Formula	Symmetry	Case	Method	Remark	Result
AuAg9In2	Cmmm, orthorhombic	biaxially strained by +1.2% in the (001) plane	DFT-PBE	doubtful	energy difference ΔE with respect to the unstrained lattice 0.969 meV per atom
In2GaAlO6	R3, rhombohedral	biaxially strained by +2% in the (0001) plane	SevenNet-0 (machine-learned potential)	-	energy difference ΔE with respect to the unstrained lattice 9.404 meV per atom; ⟨σ_∥⟩ (tension positive) 6.594 GPa
In5P2As3	R3m, rhombohedral	(11-20) biaxial strain, ε_∥ = +1.5%, ε_⊥ = 0	PET-OMAD-S (machine-learned potential)	-	energy difference ΔE with respect to the unstrained lattice 4.938 meV per atom; ⟨σ_∥⟩ (tension positive) 1.899 GPa
BaPbNb2O6	P4mm	+2% biaxial strain in the (001) plane	CHGNet 0.3.0 (machine-learned potential)	-	energy difference ΔE with respect to the unstrained lattice 7.242 meV per atom; ⟨σ_∥⟩ (tension positive) 4.043 GPa
Ga2Al2SnO8	C2/m	+2% biaxial strain in the (001) plane	SevenNet-0 (machine-learned potential)	-	energy difference ΔE with respect to the unstrained lattice 8.092 meV per atom; ⟨σ_∥⟩ (tension positive) 5.667 GPa
gallium(II) sulfide (GaS)	-	2D slab, in-plane ε_xx = ε_yy = +3%	DFT-PBE	-	energy difference ΔE with respect to the unstrained lattice 14.08 meV per atom; average in-plane stress (tensile positive) 2.631 N/m
TaNbCo4	R-3m	+1.5% biaxial strain in the (0001) plane	DFT-PBEsol	doubtful	energy difference ΔE with respect to the unstrained lattice 7.988 meV per atom
Mn2GaAl2Ge	P4mm, tetragonal	biaxially strained by -0.8% in the (001) plane	MACE-MPA-0 (machine-learned potential)	-	energy difference ΔE with respect to the unstrained lattice 0.963 meV per atom; ⟨σ_∥⟩ (tension positive) -1.322 GPa
rhodium(III) oxide (Rh2O3)	R-3c, rhombohedral	biaxially strained by +3% in the (0001) plane	PET-OMat-S (machine-learned potential)	-	energy difference ΔE with respect to the unstrained lattice 18.09 meV per atom; ⟨σ_∥⟩ (tension positive) 8.955 GPa
VN	P63/mmc	+1.5% biaxial strain in the (0001) plane, other dimensions held	PET-OMat-S (machine-learned potential)	-	energy difference ΔE with respect to the unstrained lattice 9.004 meV per atom; ⟨σ_∥⟩ (tension positive) 10.70 GPa
rutile germanium dioxide	P42/mnm, tetragonal	biaxially strained by +2.4% in the (001) plane	DFT (r2SCAN)	-	energy difference ΔE with respect to the unstrained lattice 12.23 meV per atom; ⟨σ_∥⟩ (tension positive) 8.236 GPa
InGaP2	Cm, monoclinic	-0.75% [100] uniaxial strain	PET-OMat-S (machine-learned potential)	-	energy difference ΔE with respect to the unstrained lattice 0.388 meV per atom; applied uniaxial stress (σ > 0 for tension) -0.732 GPa